{"compound": "tetragonal RuSrBaO4", "space_group": "I4mm, No. 107", "system": "-4.5% isotropic strain within the (001) plane", "method": "GGA-PBEsol", "volume [A^3/atom]": 13}
{"compound": "tetragonal WTeO6", "space_group": "P4mm, No. 99", "method": "GGA-PBE", "incompressibility [GPa]": 178}